First-principles data

When an isolated pair of neutral Hg and Bi atoms (lowest electronic state found) is calculated with scalar-relativistic r2SCAN, the highest occupied one-electron energy level at an internuclear separation of 1 Å is -1.97 eV, the highest occupied one-electron energy level at an internuclear separation of 1.1 Å is -4.15 eV, the highest occupied one-electron energy level at an internuclear separation of 1.2 Å is -6.24 eV, the highest occupied one-electron energy level at an internuclear separation of 1.3 Å is -5.82 eV, the highest occupied one-electron energy level at an internuclear separation of 1.4 Å is -5.47 eV and the highest occupied one-electron energy level at an internuclear separation of 1.5 Å is -5.19 eV.
When Ge–Ge bond oxidation by H2O2 in water (Ge(GeH3)(SiH3)(OH)-GeH3 cluster model of SiGe) (3 extra explicit H2O, [etchant] = 1 M, one-step oxidation, not the lowest path found) is calculated with LC-ωPBE-D3(BJ)/SMD//B3LYP-D4 (remark: this method missed its lab check; ωB97M-V's barriers for Ge and SiGe are far above those from measured etch rates), the activation free energy at 25 °C (largest rise from the reactants or any earlier minimum) is 191.1 kJ mol⁻¹.
When the Na–Cl pair (neutral atoms, isolated) (collision treated classically, repulsive wall only, lowest state found, as a function of relative translational energy) is calculated with scalar-relativistic PBE0 (remark: not checked against measurements), the momentum-transfer cross section at 100 eV is 2.58 Å², the momentum-transfer cross section at 300 eV is 1.39 Å², the momentum-transfer cross section at 1000 eV is 0.646 Å² and the momentum-transfer cross section at 3000 eV is 0.256 Å².
We ran DFT-r2SCAN on a Zn atom (bonded to 5 O; 2.45 Å from the defect) at interstitial H (charge -1; as a hydroxyl; nearest metals Zn at 2.4 Å, Zn at 2.5 Å, In at 2.6 Å, In at 2.6 Å and In at 2.8 Å) in amorphous ternary oxide containing indium and zinc in a mole ratio of 1 to 2 (remark: such values missed their lab check; a learned potential made the glass; it may ionize in a larger cell; metals trap two of the electrons, and in HSE06 such forms are almost never as stable as charge +1; includes a lasting rearrangement of the glass) and found that its ⁶⁷Zn quadrupolar coupling constant C_Q is -13.2 MHz and its quadrupolar asymmetry parameter ηQ is 0.78.
When C2H5* ⟶ CH3CH* + H* at the Si-terminated (011) facet of RhSi (MnP structure type, lattice constants b < a < c) is calculated with harmonic transition-state theory on rev-vdW-DF2 (remark: this method missed its lab check on barriers), the log10 k_fwd (s⁻¹) at 200 °C is 1.4, the log10 k_fwd (s⁻¹) at 300 °C is 3.3, the log10 k_fwd (s⁻¹) at 400 °C is 4.7 and the log10 of the reverse reaction rate per site in s⁻¹ at unit coverages and 300 °C is 9.4.
We ran r2SCAN+rVV10 on a single Pt adatom on substrate-free graphene with a Stone-Wales defect (remark: this method missed its lab check) and found that its binding energy at the most stable site, relative to the free atom (positive = bound) is 2.45 eV, its ETS (through-sheet penetration, free atom = 0) is 1.63 eV, its adsorption energy at the most stable site relative to bulk Pt, negative if more stable than the bulk is 3.66 eV, its transition-state energy for passing through the sheet, relative to bulk Pt is 7.74 eV, its energy at the most stable site relative to an adatom on the pristine sheet is -0.71 eV and its energy change from an adatom on the pristine sheet to the transition state for crossing the sheet is 3.38 eV.
We ran transition-state theory on rev-vdW-DF2//r2SCAN+rVV10 on tetrakis(dimethylamido)molybdenum adsorbed on clean molybdenum (110) surface (1.12 nm² supercell, gas pressure 10 Pa) (remark: this method missed its lab check on desorption; the adsorbed molecule has a nearly broken bond) and found that its base-10 logarithm of the equilibrium fractional coverage of the intact adsorbate at 250 °C, without reactions is 0.0.
When diffusion of interstitial Mo in tungsten monocarbide (P-6m2) is calculated with DFT-r2SCAN (remark: not checked against measurements), the in-plane migration barrier, (001) plane is 2.10 eV, the upper bound on the 3D migration barrier is 3.55 eV and the E_sol of Mo at the highest saddle point (μ_Mo = E_bulk) is 13.51 eV.
We ran LAK on r2SCAN geometries on an H atom (of a hydroxyl; nearest O at 0.974 and 2.29 Å; its O has Ga at 1.92 Å (which has 4 O), Zn at 1.96 Å (4 O), Zn at 2.39 Å (5 O)) at interstitial H (charge +1; as a hydroxyl; nearest metals Zn at 2.3 Å, Ga at 2.4 Å, Zn at 2.8 Å, Zn at 2.9 Å and Zn at 3.1 Å) in reduced-density amorphous InGaZnO4 (ρ = 5.53 g cm⁻³) (remark: such values missed their lab check, which had only other elements; a learned potential made the glass) and found that its ²H quadrupolar coupling constant (C_Q) is 0.273 MHz and its quadrupolar asymmetry parameter ηQ is 0.07.
When B adatom overlayer on Pt(111) (slab area 1.29 × 10⁻¹⁴ cm² per cell) is calculated with optB88-vdW//rev-vdW-DF2 (remark: the surface itself rearranges; lies above a mixture of thinner and denser layers in rev-vdW-DF2), the adsorbate formation energy averaged over the layer, 4.7 nm⁻², with chemical potentials set by BH3(g) and H2(g) is -1.59 eV.
When Ti-doped polar orthorhombic HfO2 (Pca2₁) with Ti on 12.5% of cation sites ((111)-oriented film at +2% biaxial strain, single Hf28Ti4O64 special quasirandom structure) is calculated with r2SCAN+rVV10 (remark: not checked against measurements), the mean strain-clamped static permittivity, electronic plus ionic is 32.0, the out-of-plane static relative permittivity of the film, strain-clamped is 31.0, the ε∞ (mean) is 4.94, the low-frequency dielectric constant along [100], the long axis, at constant strain is 23.2, the κ along b (static, fixed strain) is 33.8 and the clamped static relative permittivity along the polar axis c is 39.1.
When an interstitial O atom complexed with an interstitial C atom in elemental silicon (charge 0, Cs symmetry, local vibrational mode: the highest of 5) is calculated with DFT-r2SCAN, the KE(defect C)/KE(mode) is 0.85, the kinetic energy fraction of the mode localized on the larger contributor of the 2 Si neighbors at 1.78 Å from the defect C is 0.07, the kinetic energy distribution (KED) fraction for one silicon atom 1.76 Å from the defect's carbon is 0.03, the squared amplitude of the normalised mass-weighted eigenvector on a Si atom 1.78 Å from the defect C, smaller of 2 such values is 0.03 and the tilt of the defect C atom's oscillation direction away from ⟨111⟩ is 15 degrees.
We ran harmonic transition-state theory on r2SCAN+rVV10//rev-vdW-DF2 on CH3OH(ads) → CH3(ads) + OH(ads) on Cl-covered Rh(111), initial Cl coverage 6.0 atoms nm⁻² (slab area 1.01 × 10⁻¹⁴ cm² per cell) (remark: the same calculation in rev-vdW-DF2 missed its lab check on clean surfaces' barriers; the slab's lower magnetic state isn't used) and found that its log10 k_fwd (s⁻¹) at 200 °C is -7.3, its log10 k_fwd (s⁻¹) at 300 °C is -3.9, its log10 k_fwd (s⁻¹) at 400 °C is -1.5, its log10 of the reverse reaction rate per site in s⁻¹ at unit coverages and 300 °C is -2.2 and its log10 of the reactive sticking probability at 300 °C, assuming no blocking by the layer is -12.8.
When the reaction Ge2H6(g) → GeH3* + GeH3* (dissociative adsorption; GeH3 goes to the Ge atom and GeH3 to the Si atom) at neighbouring atoms of two dimers in one row (bare Si and bare Ge) on hydrogen-passivated (2×1) reconstruction of the silicon (001) surface, outside the reaction site (slab model with a 2.36 nm² lateral cell) is calculated with transition-state theory on RPBE//r2SCAN+rVV10 (remark: r2SCAN+rVV10 missed its lab check on barriers), the log10 of the rate in s⁻¹ per unoccupied site for gas-phase reactant at 1 Torr crossing the barrier at 400 °C is -4.5, the log10 of the rate in s⁻¹ per unoccupied site for gas-phase reactant at 1 Torr crossing the barrier at 600 °C is -3.1, the log10 of the rate in s⁻¹ per unoccupied site for gas-phase reactant at 1 Torr crossing the barrier at 800 °C is -2.1 and the log10 of the rate in s⁻¹ per unoccupied site for gas-phase reactant at 1 Torr crossing the barrier at 1000 °C is -1.5.
When the band of the Mo-O stretch of O bonded to Mo and Si (mixed with the Si-O stretch of O bonded to Mo and Si; one mode per cell) at the reacting site before the step O-MoCl4* + H2O → O-MoCl3(OH)* + HCl (earlier: MoCl5 binds at O-H and loses Cl as HCl) on α-cristobalite SiO2(101) slab bearing 4.9 single silanols (≡Si-OH) per square nanometer of surface (computational cell 1.6 nm² in area) is calculated with rev-vdW-DF2 (remark: such values missed their lab check in r2SCAN+rVV10), the harmonic frequency ω is 928 1/cm.
When a surface Ti atom (bonded to 5 N, and to N of the adsorbate; 0.2 Å below the adsorbate-free surface's top heavy atom) beside reacted trisilylamine (rearranged) on bare, unpassivated (100) TiN (surface coverage 0.86 nm⁻²) is calculated with RPBE ΔSCF on r2SCAN+rVV10 geometries (remark: its lab check passed, but had no case like this; its calibration, in a metal, may not carry over; other products may be lower), the Ti 2p3/2 BE (vs. EF, one-point calibration to experiment) is 454.63 eV.